Q: What does G0W0@r2SCAN, before the exciton give for InAl2N3 in Cmc21?
A: The computed band gap by G0W0, before the exciton is 3.91 eV.